crystal, functional, remark, reaction energy (each species adsorbed separately) [eV]
the reaction Ti(CH3NCH2)(N(CH3)2)Cl2* → Ti(N(CH3)2)Cl2* + CH3NCH2* on Si/Ti-terminated Ti5Si3(0001), rev-vdW-DF2, this method puts whole depositions too far uphill; the program warned about an electronic state, -1.07
*CHCCHCHCO → *CHCCHCHC + *O over Ir(100), rev-vdW-DF2, not checked against measurements, 0.11